Computed values

- Ti<sub>4</sub>OsBi<sub>2</sub> (I4/mcm): GGA-PBEsol area-averaged γ of the equilibrium crystal shape (ECS) 1.29 J m⁻², relative area of the most exposed facet family in the Wulff construction 47.5 %, flatness of the equilibrium crystal habit 1, Wulff shape elongation 1.31, particle sphericity from the Wulff construction 0.92, formation energy of a 5-nanometer particle -0.113 eV atom⁻¹
- Cu3Au-type Ni<sub>3</sub>In: r²SCAN area-averaged γ of the equilibrium crystal shape (ECS) 1.54 J m⁻², relative area of the most exposed facet family in the Wulff construction 66 %, flatness of the equilibrium crystal habit 1, Wulff shape elongation 1, particle sphericity from the Wulff construction 0.93, formation energy of a 5-nanometer particle 0.116 eV atom⁻¹
- triclinic CaSi<sub>2</sub>O<sub>5</sub>, face: (2 1 1): r2SCAN+rVV10 area-averaged γ of the equilibrium crystal shape (ECS) 1.25 J m⁻², relative area of the most exposed facet family in the Wulff construction 31 %, flatness of the equilibrium crystal habit 1.386, Wulff shape elongation 1.1, particle sphericity from the Wulff construction 0.88, formation energy of a 5-nanometer particle -3.074 eV atom⁻¹
- CaLa<sub>4</sub>N<sub>4</sub> (I4/m), face: (0 0 1): r2SCAN+rVV10 area-averaged γ of the equilibrium crystal shape (ECS) 0.85 J m⁻², relative area of the most exposed facet family in the Wulff construction 32 %, flatness of the equilibrium crystal habit 1.08, Wulff shape elongation 1, particle sphericity from the Wulff construction 0.93, formation energy of a 5-nanometer particle -1.243 eV atom⁻¹
- TbTi4N6 (C2/m): r²SCAN area-averaged γ of the equilibrium crystal shape (ECS) 1.20 J m⁻², relative area of the most exposed facet family in the Wulff construction 63 %, flatness of the equilibrium crystal habit 1.062, Wulff shape elongation 1.02, particle sphericity from the Wulff construction 0.84, formation energy of a 5-nanometer particle -1.633 eV atom⁻¹
- Ba3In2O6 (I4/mmm): r²SCAN area-averaged γ of the equilibrium crystal shape (ECS) 0.77 J m⁻², relative area of the most exposed facet family in the Wulff construction 49 %, flatness of the equilibrium crystal habit 1.1, Wulff shape elongation 1, particle sphericity from the Wulff construction 0.90, formation energy of a 5-nanometer particle -2.302 eV atom⁻¹
- CsGaP (P21/c): r2SCAN+rVV10 area-averaged γ of the equilibrium crystal shape (ECS) 0.20 J m⁻², relative area of the most exposed facet family in the Wulff construction 41 %, flatness of the equilibrium crystal habit 1.66, Wulff shape elongation 1.43, particle sphericity from the Wulff construction 0.798, formation energy of a 5-nanometer particle -0.391 eV atom⁻¹
- PbInO<sub>2</sub> (R-3m), face: (0 0 1): r²SCAN (remark: with most of the surface rearranged) area-averaged γ of the equilibrium crystal shape (ECS) 0.50 J m⁻², relative area of the most exposed facet family in the Wulff construction 79 %, flatness of the equilibrium crystal habit 1.35, Wulff shape elongation 1, particle sphericity from the Wulff construction 0.84, formation energy of a 5-nanometer particle -1.317 eV atom⁻¹
- Rb<sub>2</sub>CuF<sub>5</sub> (Pnma): r²SCAN area-averaged γ of the equilibrium crystal shape (ECS) 0.293 J m⁻², relative area of the most exposed facet family in the Wulff construction 37 %, flatness of the equilibrium crystal habit 1.52, Wulff shape elongation 1.5, particle sphericity from the Wulff construction 0.86, formation energy of a 5-nanometer particle -2.412 eV atom⁻¹
- HfPdCu (P4/nmm): r²SCAN area-averaged γ of the equilibrium crystal shape (ECS) 1.88 J m⁻², relative area of the most exposed facet family in the Wulff construction 38 %, flatness of the equilibrium crystal habit 1, Wulff shape elongation 1.07, particle sphericity from the Wulff construction 0.92, formation energy of a 5-nanometer particle -0.276 eV atom⁻¹
- TiWRe (I4mm): r2SCAN+rVV10 area-averaged γ of the equilibrium crystal shape (ECS) 3.71 J m⁻², flatness of the equilibrium crystal habit 1.02, Wulff shape elongation 1, particle sphericity from the Wulff construction 0.97, formation energy of a 5-nanometer particle 0.114 eV atom⁻¹
- stannite Cu2CdSnSe4 (I-42m), face: (0 0 1): r²SCAN area-averaged γ of the equilibrium crystal shape (ECS) 0.39 J m⁻², relative area of the most exposed facet family in the Wulff construction 30 %, flatness of the equilibrium crystal habit 1.6, Wulff shape elongation 1, particle sphericity from the Wulff construction 0.91, formation energy of a 5-nanometer particle -0.373 eV atom⁻¹